First-principles data

At the HSE06 on r2SCAN+rVV10 geometries level, polar orthorhombic (Pca21) HfO2 with Sc on 6.25% of the cation sites and F on 3.12% of the anion sites (stress-free, one quasi-random Hf30Sc2O62F2 cell, uniform polarization reversal through the tetragonal structure) (remark: not checked against measurements) shows a ferroelectric switching barrier of 83.1 meV per formula unit.

According to HSE06 on r2SCAN+rVV10 geometries, wurtzite GaN alloyed with Sb at 4.17% of the cation sites (stress-free, one quasi-random Ga46Sb2N48 cell, lowest unconstrained path found for polarization reversal in 48 formula units) (remark: not checked against measurements; the saddle is unconfirmed; may be too low) has a ferroelectric switching barrier of 107.9 meV per formula unit.

According to r2SCAN+rVV10, polar orthorhombic (Pca21) HfO2 with Ti on 12.5% of the cation sites (stress-free, one quasi-random Hf28Ti4O64 cell, lowest unconstrained path found for polarization reversal in 32 formula units) (remark: not checked against measurements; the saddle is unconfirmed) has a ferroelectric switching barrier of 43.3 meV per formula unit.

According to DFT-LDA, wurtzite AlN alloyed with B at 4.17% of the cation sites ((0001) film at -2% biaxial strain, one quasi-random Al46B2N48 cell, uniform polarization reversal through the layered hexagonal structure) (remark: not checked against measurements) has a ferroelectric switching barrier of 560.1 meV per formula unit and an energy offset of the reversed-polarization state from the starting state, without dopant migration of 0.0 meV per formula unit.

At the r2SCAN meta-GGA level, polar orthorhombic (Pca21) ZrO2 with Y on 12.5% of the cation sites and Nb on 12.5% of the cation sites (stress-free, one quasi-random Zr24Y4Nb4O64 cell, lowest unconstrained path found for polarization reversal in 32 formula units) (remark: not checked against measurements) shows a ferroelectric switching barrier of 9.9 meV per formula unit.

At the HSE06 on r2SCAN+rVV10 geometries level, polar orthorhombic (Pca21) ZrO2 with Ca on 3.12% of the cation sites and compensating vacancies on 1.56% of the O sites ((001) film at 0% biaxial strain, one quasi-random Zr31CaO63 cell, uniform polarization reversal with oxygen crossing the cation planes, through Pbcm) (remark: not checked against measurements) shows a ferroelectric switching barrier of 165.7 meV per formula unit.

According to HSE06 on r2SCAN+rVV10 geometries, polar orthorhombic (Pca21) ZrO2 with Ta on 12.5% of the cation sites and N on 6.25% of the anion sites (stress-free, one quasi-random Zr28Ta4O60N4 cell, uniform polarization reversal with oxygen crossing the cation planes, through Pbcm) (remark: not checked against measurements) has a ferroelectric switching barrier of 147.4 meV per formula unit.

According to r2SCAN+rVV10, Pca2_1 HfO2:(Y,Ce) with 12.5% Y and 6.25% Ce on the cation sublattice and 3.12% charge-compensating V_O on the O sublattice (stress-free, one quasi-random Hf26Y4Ce2O62 cell, lowest unconstrained path found for polarization reversal in 32 formula units) (remark: not checked against measurements; the polar phase is strongly distorted) has a ferroelectric switching barrier of 72.1 meV per formula unit.

At the r2SCAN meta-GGA level, wurtzite AlN alloyed with Sc at 8.33% of the cation sites ((0001) film at 0% biaxial strain, one quasi-random Al44Sc4N48 cell, lowest unconstrained path found for polarization reversal in 48 formula units) (remark: not checked against measurements) shows a ferroelectric switching barrier of 79.9 meV per formula unit.

At the r2SCAN meta-GGA level, Pca2_1 Hf0.5Zr0.5O2:(Gd,Sc) with 6.25% Gd and 6.25% Sc on the cation sublattice and 3.12% charge-compensating V_O on the O sublattice (stress-free, one quasi-random Hf14Zr14Gd2Sc2O62 cell, uniform polarization reversal with oxygen crossing the cation planes, through Pbcm) (remark: not checked against measurements; the polar phase is strongly distorted) shows a ferroelectric switching barrier of 164.3 meV per formula unit, an energy offset of the reversed-polarization state from the starting state, without dopant migration of 32.7 meV per formula unit and a half the switched polarization along c of 73.1 μC/cm2.

According to DFT (PBEsol), polar orthorhombic (Pca21) ZrO2 with Y on 6.25% of the cation sites and compensating vacancies on 1.56% of the O sites ((111) film at +2% biaxial strain, one quasi-random Zr30Y2O63 cell, lowest unconstrained path found for polarization reversal in 32 formula units) (remark: not checked against measurements) has a ferroelectric switching barrier of 10.7 meV per formula unit.

According to DFT-LDA, Pca2₁ HfO2 with 3.12% Si on the cation sites (stress-free, one quasi-random Hf31SiO64 cell, uniform polarization reversal with oxygen crossing the cation planes, through Pbcm) (remark: not checked against measurements) has a ferroelectric switching barrier of 170.1 meV per formula unit, an energy offset of the reversed-polarization state from the starting state, without dopant migration of 0.1 meV per formula unit and a half the switched polarization along c of 72.1 μC/cm2.